DFT results

r2SCAN+SOC predicts that orthorhombic SrInAs [Pnma] (remark: The undoped crystal's own electrons and holes change the coefficient by 10 μV/K or more up to 10²⁰ per cm³ at 300 K, up to 10²⁰ at 600 K and up to 10²⁰ at 900 K, and the second set's often at heavier doping and lower temperature too. Those values, of which some even have their sign reversed, hang on the overlap, and on giving electrons and holes the same relaxation time. r2SCAN can close a real gap. HSE06 gives these bands no gap) has a Seebeck coefficient along a at zero doping and T = 300 K of -42 μV K⁻¹, a Seebeck coefficient along a at zero doping and T = 600 K of -68 μV K⁻¹, a Seebeck coefficient along a at zero doping and T = 900 K of -78 μV K⁻¹, an intrinsic Seebeck coefficient along the b axis at room temperature of 25 μV K⁻¹, an intrinsic Seebeck coefficient along the b axis at 600 K of 52 μV K⁻¹ and an intrinsic Seebeck coefficient along the b axis at 900 K of 66 μV K⁻¹.
r2SCAN+SOC predicts that orthorhombic AgGaSeS [I2₁2₁2₁] (remark: The undoped crystal's own electrons and holes change the coefficient by 10 μV/K or more up to 10¹⁸ per cm³ at 900 K, and the second set's often at heavier doping and lower temperature too. Those values hang on the gap, and on giving electrons and holes the same relaxation time. r2SCAN usually makes a gap too narrow. HSE06 gives these bands a gap of 1.83 eV) has an undoped Seebeck coefficient at 900 K of -561 μV K⁻¹.
r2SCAN+SOC gives Ca2MgSbN [P4/mmm] (remark: The undoped crystal's own electrons and holes change the coefficient by 10 μV/K or more up to 10¹⁹ per cm³ at 300 K, up to 10¹⁹ at 600 K and up to 10²⁰ at 900 K, and the second set's often at heavier doping and lower temperature too. Those values hang on the gap, and on giving electrons and holes the same relaxation time. r2SCAN usually makes a gap too narrow. HSE06 gives these bands a gap of 0.05 eV) a Seebeck coefficient along a at zero doping and T = 300 K of -73 μV K⁻¹, a Seebeck coefficient along a at zero doping and T = 600 K of -77 μV K⁻¹, a Seebeck coefficient along a at zero doping and T = 900 K of -76 μV K⁻¹, an intrinsic Seebeck coefficient along the c axis at room temperature of 164 μV K⁻¹, an intrinsic Seebeck coefficient along the c axis at 600 K of 132 μV K⁻¹ and an intrinsic Seebeck coefficient along the c axis at 900 K of 110 μV K⁻¹.
r2SCAN+SOC gives Cu2In2SeS3 [C2] (remark: The undoped crystal's own electrons and holes change the coefficient by 10 μV/K or more up to 10¹⁹ per cm³ at 600 K and up to 10²⁰ at 900 K, and the second set's often at heavier doping and lower temperature too. Those values, of which some even have their sign reversed, hang on the gap, and on giving electrons and holes the same relaxation time. r2SCAN usually makes a gap too narrow. HSE06 gives these bands a gap of 1.09 eV) an intrinsic Seebeck coefficient along the least conductive principal axis at room temperature of -424 μV K⁻¹, an intrinsic Seebeck coefficient along the least conductive principal axis at 600 K of -189 μV K⁻¹ and an intrinsic Seebeck coefficient along the least conductive principal axis at 900 K of -123 μV K⁻¹.
r2SCAN+SOC predicts that trigonal CaMg₅Bi₄ [P3̄m1] (remark: The undoped crystal's own electrons and holes change the coefficient by 10 μV/K or more up to 10¹⁹ per cm³ at 300 K, up to 10²⁰ at 600 K and up to 10²⁰ at 900 K, and the second set's often at heavier doping and lower temperature too. Those values, of which some even have their sign reversed, hang on the gap, and on giving electrons and holes the same relaxation time. r2SCAN usually makes a gap too narrow. HSE06 gives these bands no gap) has an undoped Seebeck coefficient at room temperature of -57 μV K⁻¹, an undoped Seebeck coefficient at 600 K of -77 μV K⁻¹ and an undoped Seebeck coefficient at 900 K of -79 μV K⁻¹.
r2SCAN+SOC predicts that monoclinic BaMg₃Sn₂ [C2/m] (remark: The undoped crystal's own electrons and holes change the coefficient by 10 μV/K or more up to 10²¹ per cm³ at 300 K, up to 10²¹ at 600 K and up to 10²¹ at 900 K, and the second set's often at heavier doping and lower temperature too. Those values hang on the overlap, and on giving electrons and holes the same relaxation time. r2SCAN can close a real gap. HSE06 gives these bands no gap) has an undoped Seebeck coefficient at room temperature of 11 μV K⁻¹, an undoped Seebeck coefficient at 600 K of 17 μV K⁻¹ and an undoped Seebeck coefficient at 900 K of 19 μV K⁻¹.
HSE06+SOC predicts that BiPdSbO6 [P312] has an undoped Seebeck coefficient at 900 K of -322 μV K⁻¹.
r2SCAN+SOC gives RbSb2 [C2/m] (remark: The undoped crystal's own electrons and holes change the coefficient by 10 μV/K or more up to 10¹⁸ per cm³ at 600 K and up to 10¹⁹ at 900 K, and the second set's often at heavier doping and lower temperature too. Those values, of which some even have their sign reversed, hang on the gap, and on giving electrons and holes the same relaxation time. r2SCAN usually makes a gap too narrow. HSE06 gives these bands a gap of 0.83 eV) an undoped Seebeck coefficient at room temperature of -383 μV K⁻¹, an undoped Seebeck coefficient at 600 K of -177 μV K⁻¹ and an undoped Seebeck coefficient at 900 K of -123 μV K⁻¹.
HSE06+SOC predicts that MgHg2Cd2Se5 [I-4m2] has an undoped Seebeck coefficient at 600 K of -591 μV K⁻¹ and an undoped Seebeck coefficient at 900 K of -391 μV K⁻¹.
HSE06+SOC predicts that orthorhombic AuAsSe [Pca2₁] has an undoped Seebeck coefficient at 600 K of -115 μV K⁻¹ and an undoped Seebeck coefficient at 900 K of -73 μV K⁻¹.
HSE06+SOC predicts that tetragonal CdIn₂Se₄ [I4̄2m] has a Seebeck coefficient along a at zero doping and T = 900 K of -586 μV K⁻¹ and an intrinsic Seebeck coefficient along the c axis at 900 K of -634 μV K⁻¹.
r2SCAN+SOC gives orthorhombic SrCdGe [Pnma] (remark: The undoped crystal's own electrons and holes change the coefficient by 10 μV/K or more up to 10²⁰ per cm³ at 300 K, up to 10²⁰ at 600 K and up to 10²¹ at 900 K, and the second set's often at heavier doping and lower temperature too. Those values, of which some even have their sign reversed, hang on the overlap, and on giving electrons and holes the same relaxation time. r2SCAN can close a real gap. HSE06 gives these bands no gap) a Seebeck coefficient along a at zero doping and T = 300 K of 9 μV K⁻¹, a Seebeck coefficient along a at zero doping and T = 600 K of 16 μV K⁻¹, a Seebeck coefficient along a at zero doping and T = 900 K of 19 μV K⁻¹, an intrinsic Seebeck coefficient along the b axis at room temperature of -34 μV K⁻¹, an intrinsic Seebeck coefficient along the b axis at 600 K of -46 μV K⁻¹ and an intrinsic Seebeck coefficient along the b axis at 900 K of -50 μV K⁻¹.
r2SCAN+SOC predicts that orthorhombic BaSrSn [Pnma] (remark: The undoped crystal's own electrons and holes change the coefficient by 10 μV/K or more up to 10¹⁹ per cm³ at 600 K and up to 10²⁰ at 900 K, and the second set's often at heavier doping and lower temperature too. Those values, of which some even have their sign reversed, hang on the gap, and on giving electrons and holes the same relaxation time. r2SCAN usually makes a gap too narrow. HSE06 gives these bands a gap of 0.33 eV) has a Seebeck coefficient along a at zero doping and T = 300 K of 126 μV K⁻¹, a Seebeck coefficient along a at zero doping and T = 600 K of 60 μV K⁻¹, a Seebeck coefficient along a at zero doping and T = 900 K of 12 μV K⁻¹, an intrinsic Seebeck coefficient along the b axis at room temperature of -220 μV K⁻¹, an intrinsic Seebeck coefficient along the b axis at 600 K of -178 μV K⁻¹ and an intrinsic Seebeck coefficient along the b axis at 900 K of -147 μV K⁻¹.
HSE06+SOC predicts that monoclinic Ga₃AsSe₃ [Cm] has an undoped Seebeck coefficient at 900 K of -479 μV K⁻¹.
r2SCAN+SOC gives cubic Ag₄(SO₄)Te [P2₁3] (remark: The undoped crystal's own electrons and holes change the coefficient by 10 μV/K or more up to 10¹⁸ per cm³ at 900 K, and the second set's often at heavier doping and lower temperature too. Those values hang on the gap, and on giving electrons and holes the same relaxation time. r2SCAN usually makes a gap too narrow. HSE06 gives these bands a gap of 1.73 eV; The holes are so heavy that they may hop rather than move in bands, which the calculation assumes) an undoped Seebeck coefficient at 900 K of -632 μV K⁻¹.
HSE06+SOC gives Bi3AsS6 [P21/m] an undoped Seebeck coefficient at 600 K of -531 μV K⁻¹ and an undoped Seebeck coefficient at 900 K of -364 μV K⁻¹.